Simulation summary

crystal  symmetry  system  functional  remark  formation energy [eV per atom]
cubic LuNi₆Se₈  Fm3̄m  -  DFT (r2SCAN)  -  -0.37
trigonal ZrMo₂Se₄Te₂  P3m1  -  SevenNet-l3i5 (machine-learned potential)  doubtful: it includes the strain energy of another functional's geometry  -0.58
orthorhombic TaRuCoNi  Pmmm  -  MACE-MPA-0 (machine-learned potential)  -  -0.27
rhombohedral Ti₅Al₂C₂N  R3̄m  -  DFT (LDA)  doubtful: it includes the strain energy of another functional's geometry  -1.07
RbInI4O12  C2  -  MACE-MPA-0 (machine-learned potential)  -  -0.88
orthorhombic K₂CuAgHf₂Te₆  Amm2  -  AM05  doubtful: it includes the strain energy of another functional's geometry  -0.71
tetragonal CoPtAs  P4/nmm  -  DFT (LDA)  doubtful: it includes the strain energy of another functional's geometry  -0.25
BiO2  P42/mnm  started as Imma  MACE-MPA-0 (machine-learned potential)  -  -1.16
hexagonal Zn₄InAlO₇  P6₃/mmc  -  DFT (LDA)  doubtful: it includes the strain energy of another functional's geometry  -2.12
rhombohedral Zr₂NbB₆  R3̄m  -  PET-OMat-S (machine-learned potential)  -  -0.91
LiSr4TaNb2O12  I4/mmm  -  MACE-MPA-0 (machine-learned potential)  -  -2.96
tetragonal NbVN  P4/nmm  -  DFT (PBEsol)  -  -0.99